Computed values

Calculations on the reaction SiH3N(CH3)2* → N(CH3)2* + SiH3* on Si-terminated CoSi2(111) precovered with 16.1 Si per nm² (1.12 nm² cell) with rev-vdW-DF2 yield a N-Si bond length in the transition state (breaking bond) of 2.34 Å, a magnitude of the imaginary vibrational wavenumber at the saddle point, slab kept rigid of 220 cm⁻¹, a net charge on the adsorbate at the saddle point (Bader partitioning) of -0.41 e and a zero-point vibrational energy correction to the forward reaction barrier of -0.06 eV.